Computed values

[DFT-r2SCAN] InAgSr6 (space group C2/m), neutral In antisite on the Sr site (InSr) (13-fold site), 32 atoms per supercell: average displacement of first-nearest-neighbor atoms away from the defect site = -0.107 Å, displacement d_max of the most displaced host atom = 0.487 Å
[DFT-r2SCAN] SnFe3Hf2 (space group P63/mmc), neutral Sn antisite on the Hf site (SnHf), 36 atoms per supercell: average displacement of first-nearest-neighbor atoms away from the defect site = 0.008 Å, displacement d_max of the most displaced host atom = 0.092 Å
[DFT-r2SCAN] Ca3PdIn3Ge2 (space group P31m), neutral Ge vacancy, 27-atom cell: average displacement of first-nearest-neighbor atoms away from the defect site = 0.002 Å, displacement d_max of the most displaced host atom = 0.094 Å
[DFT-r2SCAN] Pt8Ba2As (space group Cm), neutral Ba-site vacancy (VBa), 33 atoms per supercell: average displacement of first-nearest-neighbor atoms away from the defect site = -0.051 Å, displacement d_max of the most displaced host atom = 0.195 Å
[DFT-r2SCAN] ZrVPt6 (space group P4/mmm), neutral Pt-on-Zr antisite, 32-atom cell: average displacement of first-nearest-neighbor atoms away from the defect site = 0.016 Å, displacement d_max of the most displaced host atom = 0.025 Å
[DFT-PBEsol] NiPt2Fe9 (space group P4/mmm), neutral Fe antisite on the Ni site (FeNi), 48 atoms per supercell: average displacement of first-nearest-neighbor atoms away from the defect site = 0.003 Å, displacement d_max of the most displaced host atom = 0.026 Å
[DFT-r2SCAN] Zn5Hg2S6Te (space group R3m), neutral S-site vacancy (VS) (site 5 of 6), 42 atoms per supercell: average displacement of first-nearest-neighbor atoms away from the defect site = -0.175 Å, displacement d_max of the most displaced host atom = 0.653 Å
[DFT-r2SCAN] BiHgBaNa (space group F-43m), neutral Hg-site vacancy (VHg), 32 atoms per supercell: average displacement of first-nearest-neighbor atoms away from the defect site = 0.010 Å, displacement d_max of the most displaced host atom = 0.035 Å
[DFT-r2SCAN] Ba3ScTi2O9 (space group P-3m1), neutral Ti vacancy, 30-atom cell: average displacement of first-nearest-neighbor atoms away from the defect site = 0.305 Å, displacement d_max of the most displaced host atom = 0.391 Å
[DFT-r2SCAN] BaLaTe2 (space group P63/mmc), neutral Ba vacancy, 32-atom cell: average displacement of first-nearest-neighbor atoms away from the defect site = 0.021 Å, displacement d_max of the most displaced host atom = 0.026 Å
[DFT-r2SCAN] Sn3VS6Se2 (space group Cm), neutral Sn-site vacancy (v_Sn) (next to 4 S and 2 Se), 24 atoms per supercell: average displacement of first-nearest-neighbor atoms away from the defect site = 0.058 Å, displacement d_max of the most displaced host atom = 1.113 Å
[DFT-r2SCAN] SrTaIr (space group P4/nmm), neutral Sr-on-Ta antisite, 24-atom cell: average displacement of first-nearest-neighbor atoms away from the defect site = 0.230 Å, displacement d_max of the most displaced host atom = 0.234 Å
[DFT-r2SCAN] VNb2Hf2C5 (space group R-3m), neutral vanadium-site vacancy (v_V), 40 atoms per supercell: average displacement of first-nearest-neighbor atoms away from the defect site = 0.058 Å, displacement d_max of the most displaced host atom = 0.069 Å
[DFT-r2SCAN] Ge3Si5 (space group P-4m2), neutral Si-on-Ge antisite (site 1 of 2), 32-atom cell: average displacement of first-nearest-neighbor atoms away from the defect site = -0.031 Å, displacement d_max of the most displaced host atom = 0.032 Å
[DFT-r2SCAN] Sn3InCuAu (space group P3m1), neutral Au-site vacancy (VAu) (next to 1 Au, 1 In and 6 Sn), 36 atoms per supercell: average displacement of first-nearest-neighbor atoms away from the defect site = -0.213 Å, displacement d_max of the most displaced host atom = 0.362 Å
[DFT-r2SCAN] PtCaAs (space group P-6m2), neutral Pt antisite on the As site (PtAs) (site 2 of 2), 36 atoms per supercell: average displacement of first-nearest-neighbor atoms away from the defect site = 0.150 Å, displacement d_max of the most displaced host atom = 0.152 Å